Simulation summary

The reaction 1/2 F2(g) → F(surface) on InP(110) surface carrying 8.2 adsorbed fluorine atoms per nm², with no adsorbates beforehand (periodic surface cell, 1.47 nm² in area) was studied in rev-vdW-DF2//r²SCAN+rVV10 (remark: r2SCAN+rVV10 missed its lab check on metals; a rebuilt layer, which a real surface needn't reach), where its mean differential reaction energy over the range from zero to this coverage equals -3.31 eV and its mean differential reaction energy over the coverage step from 5.4 per nm² to this coverage equals -3.37 eV.

Within r²SCAN+rVV10, the reaction 1/2 F2(g) → F(surface) on TiN(100) surface carrying 5.6 adsorbed fluorine atoms per nm², with no adsorbates beforehand (periodic surface cell, 0.71 nm² in area) (remark: not checked against measurements) is found to have a mean differential reaction energy over the range from zero to this coverage of -4.54 eV and a mean differential reaction energy over the coverage step from 2.8 per nm² to this coverage of -4.46 eV.

Within r²SCAN+rVV10, the reaction S(g) → S(surface) on S/Al(110) with 6.7 S atoms nm⁻² adsorbed on the originally clean surface (periodic surface cell, 0.90 nm² in area) (remark: this method missed its lab check; a rebuilt layer, which a real surface needn't reach) is found to have a mean differential reaction energy over the range from zero to this coverage of -5.17 eV.

The reaction HF(g) → HF(surface, split or whole) on (2×1) Si(100) with H on every dimer atom, one each, plus 5.1 adsorbed HF per nm² (periodic surface cell, 1.18 nm² in area) was studied in HSE06//r²SCAN+rVV10 (remark: r2SCAN+rVV10 missed its lab check on metals; a rebuilt layer, which a real surface needn't reach), where its mean differential reaction energy over the range from zero to this coverage equals -1.16 eV and its mean differential reaction energy over the coverage step from 3.4 per nm² to this coverage equals -1.26 eV.

The reaction H2O(g) → O(surface) + H2(g) on Cl-terminated Si0.5Ge0.5(100)-(2×1) (one Cl per dimer atom) after adsorption of 0.8 O atoms/nm² (periodic surface cell, 1.23 nm² in area) was studied in r²SCAN+rVV10 (remark: this method missed its lab check on metals; a rebuilt layer, which a real surface needn't reach; one random arrangement of the alloy), where its mean differential reaction energy over the range from zero to this coverage equals -1.23 eV.

Within rev-vdW-DF2//r²SCAN+rVV10, the reaction 1/2 Cl2(g) → Cl(surface) on Cl/Cu(110) with 16.7 Cl atoms nm⁻² adsorbed on the originally clean surface (periodic surface cell, 0.72 nm² in area) (remark: r2SCAN+rVV10 missed its lab check; a rebuilt layer, which a real surface needn't reach) is found to have a mean differential reaction energy over the range from zero to this coverage of -1.49 eV and a mean differential reaction energy over the coverage step from 11.2 per nm² to this coverage of -1.10 eV.

Within r²SCAN+rVV10, the reaction HF(g) → HF(surface, split or whole) on HF-covered AlN(10-10) (3.2 HF/nm², initially bare) (periodic surface cell, 0.93 nm² in area) (remark: not checked against measurements) is found to have a mean differential reaction energy over the range from zero to this coverage of -3.76 eV and a mean differential reaction energy over the coverage step from 2.2 per nm² to this coverage of -3.45 eV.

Within r²SCAN+rVV10, the reaction Br(g) → Br(surface) on RuAl(110) surface carrying 12.0 adsorbed bromine atoms per nm², with no adsorbates beforehand (periodic surface cell, 1.00 nm² in area) (remark: this method missed its lab check; a rebuilt layer, which a real surface needn't reach; r2SCAN+rVV10's magnetism here may be an artefact) is found to have a mean differential reaction energy over the range from zero to this coverage of -2.98 eV.

The reaction F(g) → F(surface) on GaN(10-10) surface carrying 18.3 adsorbed fluorine atoms per nm², with no adsorbates beforehand (periodic surface cell, 0.99 nm² in area) was studied in HSE06//r²SCAN+rVV10 (remark: not checked against measurements; a rebuilt layer, which a real surface needn't reach), where its mean differential reaction energy over the range from zero to this coverage equals -3.91 eV.

The reaction Cl(g) → Cl(surface) on GaAs(110) surface carrying 11.8 adsorbed chlorine atoms per nm², with no adsorbates beforehand (periodic surface cell, 1.35 nm² in area) was studied in rev-vdW-DF2//r²SCAN+rVV10 (remark: r2SCAN+rVV10 missed its lab check on metals; a rebuilt layer, which a real surface needn't reach), where its mean differential reaction energy over the range from zero to this coverage equals -2.92 eV.

Within RPBE//r²SCAN+rVV10, the reaction F(g) → F(surface) on F/Mo(110) with 10.7 F atoms nm⁻² adsorbed on the originally clean surface (periodic surface cell, 0.84 nm² in area) (remark: r2SCAN+rVV10 missed its lab check) is found to have a mean differential reaction energy over the range from zero to this coverage of -4.62 eV.

The reaction O(surface) + 2 HF(g) → 2 F(surface) + H2O(g) on initially clean a-InGaZnO4 after O → 2 F exchange at 0.9 O sites per nm² (periodic surface cell, 1.16 nm² in area) was studied in RPBE//r²SCAN+rVV10 (remark: not checked against measurements; one patch of a glass that a learned potential made), where its mean differential reaction energy over the range from zero to this coverage equals -1.17 eV.

The reaction O(surface) + 2 HCl(g) → 2 Cl(surface) + H2O(g) on pristine rutile TiO2(110) after substitution of 2 Cl for each of 3.5 O/nm² (periodic surface cell, 1.15 nm² in area) was studied in r²SCAN+rVV10 (remark: not checked against measurements; sensitive to the slab's thickness), where its mean differential reaction energy over the range from zero to this coverage equals -0.97 eV and its mean differential reaction energy over the coverage step from 2.6 per nm² to this coverage equals -0.55 eV.

Within rev-vdW-DF2//r²SCAN+rVV10, the reaction HF(g) → HF(surface, split or whole) on amorphous HfO2 with 6.7 OH per nm², after adsorbing 1.7 HF per nm² (1.20 nm² cell) (remark: not checked against measurements; a rebuilt layer, which a real surface needn't reach; one patch of a glass that a learned potential made) is found to have a mean differential reaction energy over the range from zero to this coverage of -1.53 eV and a mean differential reaction energy over the coverage step from 0.8 per nm² to this coverage of -1.53 eV.

The reaction OH(surface) + HF(g) → F(surface) + H2O(g) on (0001) surface of β-Si3N4 bearing 6.0 OH and 6.0 NH per nm², after 0.7 OH per nm² were replaced by F (periodic surface cell, 1.50 nm² in area) was studied in rev-vdW-DF2//r²SCAN+rVV10 (remark: not checked against measurements; the starting surface has a lower form), where its mean differential reaction energy over the range from zero to this coverage equals -0.30 eV.

The reaction HF(g) → HF(surface, split or whole) on α-quartz SiO2(0001) with 9.7 geminal silanols per nm², after adsorbing 4.2 HF per nm² (1.44 nm² cell) was studied in (RPA+rSE)@PBEsol//r²SCAN+rVV10 (remark: not checked against measurements; a rebuilt layer, which a real surface needn't reach), where its mean differential reaction energy over the range from zero to this coverage equals -0.74 eV.